r²SCAN+U+rVV10 predicts that Mn(OH)Cl (space group No. 62) has an electron mass (along b) of 0.39 m_e, an electron mass (along a) of 0.39 m_e and an electron mass (along c) of 0.40 m_e.
r²SCAN+rVV10 predicts that RbKPu₂Cl₈ (space group No. 10) has an electron mass (along b) of 29 m_e.
r²SCAN+U predicts that FeInF₆ (space group No. 148) has an electron mass (in the ab plane) of 44 m_e.
r²SCAN gives orthorhombic indium molybdate an electron mass (along c) of 6.7 m_e, an electron mass (along a) of 8.8 m_e and an electron mass (along b) of 11 m_e.